Computed values

| compound | space group | case | theory | remark | Mo-rich equilibrium activation enthalpy of diffusion via V_Mo, with its most stable site as the zero of energy [eV] | equilibrium E_a for Mo-vacancy-assisted diffusion from the ground-state site, Si-rich [eV] |
|---|---|---|---|---|---|---|
| Mo3Si | Pm-3n | dissolved K, rich limits set by the pure elements or spontaneous vacancies, ignoring other compounds | RPBE on r2SCAN geometries | the same calculation in r2SCAN missed its lab check | 3.78 | 3.37 |